{"formula": "wurtzite gallium nitride", "case": "Cr dopant on a Ga site (Cr_Ga), charge +1, spin 1, about C3v symmetry, nucleus: N with 1 Cr at 1.88 Å and 3 Ga at 1.99 Å, 1.88 Å from the atom with the most spin, mean of 4 alike", "xc": "r2SCAN on HSE06 geometries", "remark": "in a test radical the isotropic part was over 25% off the all-electron value", "isotropic part of the nitrogen-14 hyperfine tensor [MHz]": -3.20, "axial part b of the ¹⁴N hyperfine interaction (A∥ = a_iso + 2b) [MHz]": -0.87}
{"formula": "beta-silicon nitride", "case": "vacancy–Ti complex (V_N–Ti_Si), charge -2, spin 1/2, on the N site with 3 Si at a mean 1.74 Å, about Cs symmetry, nucleus: N with 2 Si at 1.67 to 1.68 Å and 1 Ti at 2.00 Å, 2.0 Å from the atom with the most spin", "xc": "DFT-HSE06", "isotropic part of the nitrogen-14 hyperfine tensor [MHz]": -5.62, "axial part b of the ¹⁴N hyperfine interaction (A∥ = a_iso + 2b) [MHz]": 0.66, "e²Qq/h (¹⁴N) [MHz]": 1.37, "EFG asymmetry parameter η": 0.65, "atomic spin population (Voronoi partitioning) [electrons]": 0.015, "PAW-sphere s spin population of the atom [electrons]": -0.002}
{"formula": "wurtzite aluminum nitride", "case": "N vacancy (V_N), charge 0, spin 1/2, about Cs symmetry, nucleus: N with 4 Al at 1.88 to 1.90 Å, 4.82 Å from the atom with the most spin, mean of 2 alike", "xc": "DD-PBE0 on HSE06 geometries", "isotropic part of the nitrogen-14 hyperfine tensor [MHz]": 15.0, "axial part b of the ¹⁴N hyperfine interaction (A∥ = a_iso + 2b) [MHz]": 1.56, "e²Qq/h (¹⁴N) [MHz]": 0.18, "atomic spin population (Voronoi partitioning) [electrons]": 0.037}
{"formula": "sinoite (disilicon dinitride oxide)", "case": "O vacancy (V_O), charge +1, spin 1/2, about Cs symmetry, nucleus: N with 3 Si at 1.69 to 1.75 Å, 1.69 Å from the atom with the most spin, mean of 2 alike, the lower in isotropic coupling's size of 2 such", "xc": "DFT-HSE06", "remark": "this charge is never the stable one", "isotropic part of the nitrogen-14 hyperfine tensor [MHz]": 12.9, "axial part b of the ¹⁴N hyperfine interaction (A∥ = a_iso + 2b) [MHz]": 2.83, "e²Qq/h (¹⁴N) [MHz]": -2.01, "EFG asymmetry parameter η": 0.27, "atomic spin population (Voronoi partitioning) [electrons]": 0.054, "PAW-sphere s spin population of the atom [electrons]": 0.005}
{"formula": "BN", "sg": "F-43m", "case": "vacancy of B next to a vacancy of N, charge -1, spin 1/2, about Cs symmetry, nucleus: N with 3 B at 1.51 to 1.52 Å, with the most spin", "xc": "DD-PBE0 on HSE06 geometries", "isotropic part of the nitrogen-14 hyperfine tensor [MHz]": 55.1, "axial part b of the ¹⁴N hyperfine interaction (A∥ = a_iso + 2b) [MHz]": 33.1, "e²Qq/h (¹⁴N) [MHz]": 2.31, "atomic spin population (Voronoi partitioning) [electrons]": 0.618}